Calculated properties

- tetragonal Hf3Ru2Ni in P4/mmm, constrained to the Hf3Ru2Ir lattice: r²SCAN density of states within about 0.2 eV of the Fermi level 0.675 states/eV per atom, Drude plasma energy (mean over directions) 4.303 eV, Drude plasma energy (in the basal plane) 4.081 eV, Drude plasma energy (along c) 4.715 eV, resistivity times mean free path, ρλ (mean over directions) 11.68 10⁻¹⁶ Ω m², resistivity times mean free path, ρλ (in the basal plane) 13.65 10⁻¹⁶ Ω m²
- Y3InS in Pm-3m: HSE06 density of states within about 0.2 eV of the Fermi level 0.407 states/eV per atom
- A15 Mo3Ir, +1% uniaxial strain parallel to [111]: TPSS density of states within about 0.2 eV of the Fermi level 1.143 states/eV per atom
- hexagonal Ag4Pt2GaSi in P-6m2, constrained to the Mg4Pt2GaSi lattice: r2SCAN+rVV10+SOC density of states within about 0.2 eV of the Fermi level 0.394 states/eV per atom
- tetragonal BaMg4Ga2Pb in P4/mmm: HSE06 density of states within about 0.2 eV of the Fermi level 0.311 states/eV per atom, shear modulus (Hill average) 28.05 GPa, Young's modulus (Hill average) 67.98 GPa, elastic constant C11 72.54 GPa, elastic constant C12 21.04 GPa, elastic constant C13 23.43 GPa
- hexagonal Ba3Sr in P-6m2: LDA density of states within about 0.2 eV of the Fermi level 1.435 states/eV per atom
- tetragonal Ni3Si in I4/mmm: HSE06 density of states within about 0.2 eV of the Fermi level 0.332 states/eV per atom, mean Fermi velocity 6.913 10⁵ m/s
- Rh3Sn in I4/mmm: rSCAN density of states within about 0.2 eV of the Fermi level 1.271 states/eV per atom, mean Fermi velocity 2.147 10⁵ m/s, energy relative to the P63/mmc structure 3.51 meV/atom